DFT results

According to r2SCAN + T-matrix and Boltzmann transport, antimony at the zinc position (Sb_Zn) in ZnInGaO4 (R3m, No. 160) (ordered configuration, +2 charge state, spin moment 1 μB, carrier scattering excluded, defect density 1e20 cm⁻³) (remark: this method missed its lab check on dopants that give free carriers; leaves out scattering by the defect's spin or reorientation; the real, disordered material conducts heat much less well) has a mode-averaged phonon scattering rate at 0.5 THz due solely to defect-induced mass disorder of 0.0041 ns⁻¹, a mode-averaged phonon scattering rate at 1 THz due solely to defect-induced mass disorder of 0.080 ns⁻¹, a mode-averaged phonon scattering rate at 1.5 THz due solely to defect-induced mass disorder of 0.60 ns⁻¹, a mode-averaged phonon scattering rate at 2 THz due solely to defect-induced mass disorder of 3.5 ns⁻¹, a mode-averaged phonon scattering rate at 3 THz due solely to defect-induced mass disorder of 29 ns⁻¹ and a mode-averaged phonon scattering rate at 4 THz due solely to defect-induced mass disorder of 37 ns⁻¹.
According to HSE06 (partly with r2SCAN force constants) + T-matrix and Boltzmann transport, sodium at the carbon position (Na_C) in β-SiC (1×10²⁰ defects per cm³ in the +2 charge state, 1 unpaired spin each, Na displaced from the lattice site, without phonon-carrier scattering) (remark: the same calculation in r2SCAN missed its lab check on dopants that give free carriers; leaves out scattering by the defect's spin or reorientation; from a small supercell, whose images affect the defect strongly; rough, as an atom is too loosely held to be harmonic) has a mode-averaged phonon scattering rate at 2 THz due solely to defect-induced mass disorder of 0.010 ns⁻¹, a mode-averaged phonon scattering rate at 3 THz due solely to defect-induced mass disorder of 0.055 ns⁻¹, a mode-averaged phonon scattering rate at 4 THz due solely to defect-induced mass disorder of 0.19 ns⁻¹, a mode-averaged phonon scattering rate at 6 THz due solely to defect-induced mass disorder of 1.3 ns⁻¹, a mode-averaged phonon scattering rate at 8 THz due solely to defect-induced mass disorder of 6.9 ns⁻¹ and a mode-averaged phonon scattering rate at 12 THz due solely to defect-induced mass disorder of 6.3 ns⁻¹.
At the r2SCAN + T-matrix and Boltzmann transport level, Sr on Zn's site in wurtzite ZnO (P63mc) (neutral, 1e20 defects/cm³) (remark: this method missed its lab check; the longest shear waves are probably too slow) shows a mode-averaged phonon scattering rate at 0.5 THz due solely to defect-induced mass disorder of 0.0015 ns⁻¹ and a mode-averaged phonon scattering rate at 1 THz due solely to defect-induced mass disorder of 0.023 ns⁻¹.
According to r2SCAN + T-matrix and Boltzmann transport, silver at the aluminum position (Ag_Al) in wurtzite AlN (defect charge +1, spin moment 3 μB, concentration 1·10²⁰ cm⁻³, neglecting scattering by free electrons and holes) (remark: this method missed its lab check on dopants that give free carriers; leaves out scattering by the defect's spin or reorientation) has a mode-averaged phonon scattering rate at 2 THz due solely to defect-induced mass disorder of 1.4 ns⁻¹, a mode-averaged phonon scattering rate at 3 THz due solely to defect-induced mass disorder of 11 ns⁻¹, a mode-averaged phonon scattering rate at 4 THz due solely to defect-induced mass disorder of 90 ns⁻¹, a mode-averaged phonon scattering rate at 6 THz due solely to defect-induced mass disorder of 170 ns⁻¹, a mode-averaged phonon scattering rate at 8 THz due solely to defect-induced mass disorder of 59 ns⁻¹ and a mode-averaged phonon scattering rate at 12 THz due solely to defect-induced mass disorder of 67 ns⁻¹.
According to HSE06 (partly with r2SCAN force constants) + T-matrix and Boltzmann transport, lead at the silicon position (Pb_Si) in beta-Si3N4 (P63/m, No. 176) (neutral, defect concentration 1 × 10²⁰ cm⁻³) (remark: the same calculation in r2SCAN missed its lab check; this method makes the pure crystal's conductivity far too high) has a mode-averaged phonon scattering rate at 2 THz due solely to defect-induced mass disorder of 9.4 ns⁻¹, a mode-averaged phonon scattering rate at 3 THz due solely to defect-induced mass disorder of 140 ns⁻¹, a mode-averaged phonon scattering rate at 4 THz due solely to defect-induced mass disorder of 500 ns⁻¹, a mode-averaged phonon scattering rate at 6 THz due solely to defect-induced mass disorder of 130 ns⁻¹, a mode-averaged phonon scattering rate at 8 THz due solely to defect-induced mass disorder of 82 ns⁻¹ and a mode-averaged phonon scattering rate at 12 THz due solely to defect-induced mass disorder of 72 ns⁻¹.